Calculated properties

amorphous InGaZnO$_4$ generated with a cooling rate of 270 K/ps, O atom (bonded to 1 In, 2 Ga and 1 Zn at 1.91 to 2.25 Å), defect-free quenched configuration #5 by r²SCAN (remark: such values missed their lab check; a learned potential made the glass; the sign means little, as η is near 1) → C_Q(¹⁷O) -2.23 MHz, η (EFG) 0.94